DFT results

According to r²SCAN, Al5AsGaN2P3 in Cm, no. 8 has a mean nearest-neighbor distance d_NN(Ga) of 2.142 Å and a mean nearest-neighbor distance d_NN(Al) of 2.016 Å.

According to GGA-PBEsol, AlAs2GaInN in P1, no. 1 has a mean nearest-neighbor distance d_NN(Ga) of 2.131 Å.

According to r²SCAN, In4GaAlN3As3 in Cm has a mean nearest-neighbor distance d_NN(Ga) of 1.949 Å and a mean nearest-neighbor distance d_NN(In) of 2.268 Å.

At the r²SCAN level, Y5Ga4 in C2/m shows a mean nearest-neighbor distance d_NN(Ga) of 2.592 Å.